We ran r2SCAN on an O atom (bonded to 2 In and 1 Ga; 2.73 Å from the defect) at an O vacancy holding two H (charge 0; as two H on metals; the missing O was bonded to 1 In, 1 Ga and 1 Zn; nearest metals Ga at 2.0 Å, Zn at 2.2 Å, In at 2.2 Å, Ga at 3.0 Å and Zn at 3.7 Å) in amorphous InGaZnO4 of low density (4.75 g/cm³) (remark: not checked against measurements; a learned potential made the glass; with the core hole its sign may differ) and found that its initial-state O 1s core-level binding energy shift relative to the O average in the defect-free film is -0.07 eV and its O 1s BE shift (initial state only, same atom, defective minus pristine) is 0.04 eV.